SiO2 film on (1-100)-oriented 4H-SiC, interstitial C (charge +1; spin moment 1 μB; 1.1 Å into the amorphous SiO2 from the interface; nearest its centre are C at 0.0 Å, O at 1.1 Å and C at 1.3 Å) in a stack by PBEsol on HSE06 geometries (remark: atoms' shifts narrowly missed their lab check; one small model of the interface; includes a wider rearrangement of the stack; atoms move off their sites) => mean initial-state Si 2p core-level shift (CLS) in binding energy due to the defect for 2 atoms at 3.5 Å from its centre 0.59 eV, defect-induced C 1s BE shift in the initial-state approximation (one atom, 3.6 Å from the defect center) 0.48 eV
CHOH adsorbed on Ru(0001) precovered with 2.9 tmm per nm², 1.02 nm² cell, tmm: trimethylenemethane by r2SCAN+rVV10//rev-vdW-DF2 (remark: the same calculation in rev-vdW-DF2 missed its lab check on clean surfaces; an adsorbed state may be short-lived) => formation energy (gas-phase references: CH4, H2O, H2) 1.75 eV, weakening of adsorption relative to the clean surface (positive if weaker) 0.55 eV
Ti substituting for Ni at the Σ7 (321)[-111] symmetric tilt grain boundary in CsCl-type NiAl, substituting for Ni 0.5 Å from the boundary plane, one solute atom per 0.92 nm² by r²SCAN (remark: not checked against measurements) => solute segregation energy, referenced to a substitutional site in bulk NiAl (negative values favour segregation) -0.75 eV
reaction of Al(C2H5)(OH)2 with H2O to form Al(OH)3 and C2H6 in the gas phase by ωB97X-D3(BJ) => S(products) − S(reactants) at 298 K and 1 bar -13.8 J/(mol K), ZPE correction to ΔH_rxn 6.5 kJ/mol
α-cristobalite SiO2(101) with a single-silanol density of 4.9 nm⁻², band of the bend of OH bonded to Hf and Si (the higher in wavenumber of 2 such; one mode per cell) at the reacting site after the step B-O-H* + Hf(NMe2)4 → B-O-Hf(NMe2)3* + HNMe2 (earlier: BCl3 binds at O-H and loses Cl as HCl, then H2O replaces the grafted group's Cl with OH, releasing HCl (twice)), 1.6 nm² cell by rev-vdW-DF2 (remark: not checked against measurements; the product may have lower forms) => infrared intensity I⊥ (per cell, field perpendicular to the surface plane) 27 km/mol
single Au adatom on single-layer WSe2 with its in-plane lattice constant expanded by 1.5% in both directions by transition-state theory on r2SCAN+rVV10 (remark: this method missed its lab check on barriers; the prefactor is assumed, and may be tenfold off; only a scale, as the barrier is under 3 kT) => Γ_hop per path in the easiest direction at 25 °C 3.3e+12 s⁻¹, Γ_hop per path in the easiest direction at 100 °C 4.7e+12 s⁻¹, Γ_hop per path in the easiest direction at 250 °C 7.6e+12 s⁻¹, Γ_hop per path in the easiest direction at 400 °C 1.1e+13 s⁻¹
a-InZnO (In:Zn = 2:1), In atom (bonded to 5 O; 2.82 Å from the defect) at interstitial H (charge -1; as a hydroxyl; nearest metals Zn at 2.4 Å, Zn at 2.6 Å, In at 2.7 Å, In at 2.8 Å and In at 2.8 Å) by r²SCAN (remark: not checked against measurements; a learned potential made the glass; it may ionize in a larger cell; metals trap two of the electrons, and in HSE06 such forms are almost never as stable as charge +1; without the cell's charged background, about 0.2 eV higher per unit of positive charge; with the core hole its sign may differ) => In 1s binding energy shift in the initial-state approximation, relative to the In mean in the pristine film 0.17 eV, defect-induced initial-state shift in the In 1s binding energy of the same atom 0.07 eV
amorphous In-Ga-Zn oxide (In:Ga:Zn = 2:1:3), Ga atom (bonded to 5 O at 1.90 to 2.14 Å), defect-free, quenched sample 7 by HSE06 on r2SCAN geometries (remark: such values missed their lab check; a learned potential made the glass) => ⁷¹Ga C_Q 20.3 MHz
Al7BN8 [Cm], Li on B's site, an ordered alloy, in the growth that favours it most, with chemical potentials relative to the elements of -0.66 eV for Li and -1.72 eV for B by r2SCAN with HSE06 band edges (remark: not converged with the cell's size; the host itself is unstable; the chemical potentials are unsure; not checked against measurements) => formation energy at the VBM for charge state +1 2.22 eV
CH3CH2OH* → CH3CHOH* + H* on Rh(111) at a MeCp precoverage of 1.9 nm⁻², 1.57 nm² cell by harmonic transition-state theory on optB88-vdW//rev-vdW-DF2 (remark: the same calculation in rev-vdW-DF2 missed its lab check on clean surfaces' barriers) => log10 of the forward rate constant in s⁻¹ at 200 °C 6.5, log10 of the forward rate constant in s⁻¹ at 300 °C 7.6, log10 of the forward rate constant in s⁻¹ at 400 °C 8.5, log10 of the reverse rate constant in s⁻¹ at 300 °C, per site at unit coverages 7.3
O vacancy near the interface of nitrided SiO2 on Si0.75Ge0.25(110) strained to Si, 3.4 Å into the amorphous SiO2 from interface 1, at a site bonded to 2 Si by HSE06 (remark: one site in one model) => net spin magnetic moment in charge state +1 1 μB, closest Si–Si distance across the vacancy at charge +1 3.81 Å, largest Hirshfeld atomic magnetic moment, on Si, in charge state +1 0.62 μB
Si(111):H with one H on every atop site, band of the antisymmetric Hf-N stretch of N bonded to two C and Hf (mixed with the rock of CH3 bonded to C; one mode per cell) at the reacting site after the step Si-H* + Hf(NEtMe)4 → Si-Hf(NEtMe)3* + HNEtMe, 1.2 nm² cell by PBEsol (remark: the product may have lower forms) => vibrational frequency in the harmonic approximation 569 cm^-1
beta-Si3N4 [P63/m], Ge on Si's site next to Hf on Si's site, charge -1, spin 1/2, about C1 symmetry, nucleus: Hf with 5 N at 2.00 to 2.66 Å, part of the defect and with the most spin by r2SCAN on HSE06 geometries (remark: this charge is never the stable one) => local spin population from Voronoi analysis 0.364 electrons
the gas-phase protolysis WO(OH)3Cl + H2O → WO(OH)4 + HCl by CCSD(T)//ωB97X-D3(BJ) (remark: the same calculation in ωB97M-V missed its lab check on activation energies; the saddle lies below the separated products; its basis overbinds saddles with such heavy atoms, so the barrier is probably too low) => ΔH‡(298 K) relative to separated reactants on the singlet surface 4.8 kJ/mol
amorphous In-Ga-Zn oxide (In:Ga:Zn = 10:1:1), In atom (bonded to 5 O; 2.45 Å from the defect) at an O vacancy (charge +2; the missing O was bonded to 4 In; nearest metals In at 2.1 Å, In at 2.2 Å, In at 2.5 Å, In at 2.7 Å and In at 3.0 Å) by r²SCAN (remark: such values missed their lab check, which had only other elements; a learned potential made the glass; includes a lasting rearrangement of the glass) => ¹¹⁵In NQCC (C_Q) 263 MHz, η (EFG) 0.30
an In dangling bond (backed by two P and one O) with added OH near the interface of Al2O3 on In-terminated InP(001), 0.3 Å into the InP from interface 2, the lower cation-terminated (001) face of InP against Al2O3 by HISS (remark: one site in one model; the defect moves or rebonds away from this site; the site was built around H, so may be tight; a lower structure may be missing; the passivant also bonds to other atoms; not checked against measurements) => reaction energy for passivation exchanging atoms with gas-phase O2 and H2, Fermi level at mid-gap of InP, exothermic negative -3.00 eV, passivation energy using H2O, liberating 1/2 H2, negative when exothermic, with EF at gap centre of InP -0.24 eV